DFT results

the Ag<sub>2</sub>In<sub>5</sub>(100) surface (C2/m) (10.0-Å-thick slab) was studied in DFT (PBEsol) (remark: doubtful: the cells may differ in a second way, such as a distortion that only some of them made, so their differences needn't come from the stated change), where its work function φ equals 3.91 eV. the Li<sub>2</sub>CuO<sub>2</sub>(010) surface (Immm) (7.4-Å-thick slab) was studied in r2SCAN meta-GGA, where its magnetization M equals 0.20 Bohr magnetons per atom. Within DFT (PBE), the orthorhombic NiGe(010) surface (5.2-Å-thick slab) is found to have a specific surface energy of 1.38 J/m². Within DFT (PBEsol), MnP-type PdGe (Pnma) is found to have an enthalpy of formation of -0.51 eV per atom. Within HSE06@PBE, the AlBN<sub>2</sub>(11-20) surface (R3m) (7.2-Å-thick slab) is found to have an electron affinity χ of 2.39 eV. Within PBE+D3(BJ), a 2D form of W<sub>2</sub>MoS<sub>3</sub>Se<sub>3</sub> (Cm) (2-layer stack) (remark: doubtful) is found to have an ionisation energy of 4.89 eV. A 2D form of PtO<sub>2</sub> (P6<sub>3</sub>mc) (2-layer stack) was studied in PBE+D3(BJ), where its computed minimum direct band gap equals 2.029 eV. Within HSE06 hybrid DFT, a (11-20) surface slab of ordered Sc<sub>0.5</sub>Al<sub>0.5</sub>N (film thickness ~8 Å, {110}-oriented with respect to the parent cubic axes) is found to have an ionisation energy of 4.24 eV. the ScAgGe(10-10) surface (P-62m) (9.8-Å-thick slab) was studied in r2SCAN meta-GGA, where its average nearest-neighbour interatomic distance equals 2.688 Å, its film thickness measured between the outermost atomic centers equals 8.828 Å and its shortest nearest-neighbor distance equals 2.602 Å. Within DFT-LDA, BAlSb<sub>2</sub> (R3m) is found to have a N(E) within ~0.4 eV of E<sub>F</sub> of 0.066 states/eV per atom. the ordered In<sub>0.75</sub>Ga<sub>0.25</sub>Te(100) surface (I-42m) (12.4-Å-thick slab) was studied in DFT (PBE), where its ionisation energy equals 4.92 eV. BiCuSeO (P4/nmm) was studied in r2SCAN meta-GGA (remark: doubtful: it includes the strain energy of another functional's geometry), where its enthalpy of formation equals -0.75 eV per atom.